Calculated properties

Calculations on La2YIn3Te6 (C2/m) with LDA yield a computed bandgap of 0.2 eV.